Simulation summary

compound & case & functional & remark & log10 of the uptake rate on TiN(100) over that on Si$_{3}$N$_{4}$ at 150 °C & log10 of the uptake rate on TiN(100) over that on Si$_{3}$N$_{4}$ at 250 °C \\
\hline
bare TiN(100) versus amorphous Si3N4 with 4.3 NH2 and 4.3 NH per nm² & initial uptake of RuO4 after the inhibitor ethanethiol (100 Pa; a layer with a one-molecule gap in each cell wherever it stays), precursor at 10 Pa & transition-state theory on rev-vdW-DF2//r²SCAN+rVV10 (no better than guessing on published processes) & this method missed its lab check on sticking probabilities; first steps on ideal surfaces, not a film's selectivity; one patch of a glass that a learned potential made; the slab has a lower form; this approach missed its lab check on selectivity; uptake on TiN(100) is rough & 9.5 & 9.0 \\